crystal	space group	functional	V/N [Å³/atom]
Ni3Tl2SeS	R3m	DFT-PBEsol	17.1